Computed values

crystal  system  functional  remark  result
clean Si(001)-(2×1) surface  band of the C-H stretch of CH bonded to three Si (one mode per cell) at the reacting site after the step PH3(g) → PH2* + H* (at the two atoms of one dimer (bare Si and bare C)), cell area 2.4 nm²  rev-vdW-DF2  the product may have lower forms  mean length of the stretching bonds 1.109 Å
α-cristobalite SiO2(101) with 4.9 single silanols per nm²  band of the Si-O stretch of OH bonded to Si (mixed with the motion of the slab's own bonds; 2 modes per cell) at the reacting site after the step O-MoCl4* + H2O → O-MoCl3(OH)* + HCl (earlier: MoCl5 binds at O-H and loses Cl as HCl), 1.6 nm² cell  r2SCAN+rVV10  the product may have lower forms  mean length of the stretching bonds 1.630 Å; Cartesian force constant between the bond's two atoms (along the bond) 25.6 eV/Å²; share of the named motion in the band 64 %